At the r²SCAN level, hexagonal Al2AuCuO4 [P-6m2] (at a temperature of 300 K) shows a median mean free path of heat carriers of 41 nm, a median group velocity of heat-carrying phonons of 3.9 km s⁻¹ and a median heat-carrier lifetime of 11 ps. According to r2SCAN+U, Fe3(BO3)2 [Pnnm] (at 600 K) has an ω at 50% κph accumulation of 79 cm^-1 and an ω at 90% κph accumulation of 328 cm^-1. At the r²SCAN level, cubic IrPTe [P213] shows a phonon cut-off frequency ν_max of 397 cm^-1, a maximum longitudinal phonon frequency at the Gamma point of 390 cm^-1, a mean vibrational frequency of 224 cm^-1, a Debye temperature from the first moment of the phonon density of states of 430 K, a widest gap in the phonon density of states of 115 cm^-1 and a zero-point vibrational energy of 41.7 meV/atom. At the HSE06 level, monoclinic Rb2C6O4Br2·2H2O [P21/c] shows a high-frequency dielectric constant ε∞ of 2.93, a n of 1.71, a Δn of 0.253, a normal-incidence reflectance below the band gap of 0.069 and an electronic polarisability of 25.6 Å³ per formula unit. At the r²SCAN level, rhombohedral Cs4F12Ga2KLi [R-3m] shows an electron polaron coupling constant α of 4.94, a binding energy of the electron polaron of 162 meV, an electron polaron effective mass of 1.8 m_e and a mean longitudinal optical phonon energy of 30 meV. According to r2SCAN+U, Ca3Mo2O7 [Cc] (at 300 K) has a lattice thermal conductivity of 5.0 W/m·K, a κL (isotopically pure) of 5.0 W/m·K, a polycrystalline lattice thermal conductivity (100 nm grain size) of 3.5 W/m·K, a lattice component of thermal diffusivity of 1.9 mm²/s, an isochoric heat capacity per unit volume of 2.60 MJ/(m³ K) and a heat-capacity-weighted phonon–phonon linewidth in per cent of frequency of 1.9. At the r2SCAN+rVV10 level, monoclinic AgGaTe3Zn [Cm] shows a phonon cut-off frequency ν_max of 232 cm^-1, a maximum longitudinal phonon frequency at the Gamma point of 232 cm^-1, a mean vibrational frequency of 120 cm^-1, a Debye temperature from the first moment of the phonon density of states of 230 K, a widest gap in the phonon density of states of 17 cm^-1 and a zero-point vibrational energy of 22.3 meV/atom. According to r²SCAN, rhombohedral O8Se2SrZn [R-3] (at a temperature of 300 K) has a median mean free path of heat carriers of 4.2 nm, a median group velocity of heat-carrying phonons of 2.0 km s⁻¹ and a median heat-carrier lifetime of 1.7 ps. At the r²SCAN level, K2PdS2 [Immm] (at 300 K) shows an ω at 50% κph accumulation of 68 cm^-1 and an ω at 90% κph accumulation of 134 cm^-1. At the r2SCAN + spin-orbit coupling level, electrons as charge carriers in trigonal Ba3CdO9Ta2 [P-3m1] shows a S at carrier concentration 1e+18 cm⁻³ and T = 900 K of -754 μV/K, a S at carrier concentration 1e+19 cm⁻³ and T = 900 K of -557 μV/K, a S at carrier concentration 1e+20 cm⁻³ and T = 900 K of -362 μV/K and a S at carrier concentration 1e+21 cm⁻³ and T = 900 K of -189 μV/K. According to r²SCAN, TmCuAl [P-62m] has a critical temperature Tc (Coulomb pseudopotential μ* = 0.10, 4f moments excluded) of 0.55 K and a critical temperature Tc (Coulomb pseudopotential μ* = 0.16, 4f moments excluded) of 0.00 K. At the r2SCAN + spin-orbit coupling level, positive charge carriers (holes) in trigonal Ba3Cu2Mg2Sb4 [P-3m1] (remark: The undoped crystal's own electrons and holes change the coefficient by 10 μV/K or more up to 10¹⁹ per cm³ at 600 K and up to 10¹⁹ at 900 K, and the second set's often at heavier doping and lower temperature too. Those values hang on the gap, and on giving electrons and holes the same relaxation time. r2SCAN usually makes a gap too narrow. HSE06 gives these bands a gap of 0.56 eV) shows a S at carrier concentration 1e+18 cm⁻³ and T = 300 K of 313 μV/K, a S at carrier concentration 1e+19 cm⁻³ and T = 300 K of 136 μV/K and a S at carrier concentration 1e+20 cm⁻³ and T = 300 K of 52 μV/K.